DFT results

PbCr5Se8 (C2/m) | DFT-r2SCAN | partial DOS of Pb 6s states at E$_F$ per eV and Pb atom 0.021 | partial DOS of Pb 6p states at E$_F$ per eV and Pb atom 0.33 | partial DOS of Cr 3d states at E$_F$ per eV and Cr atom 0.29 | partial DOS of Se 4p states at E$_F$ per eV and Se atom 0.079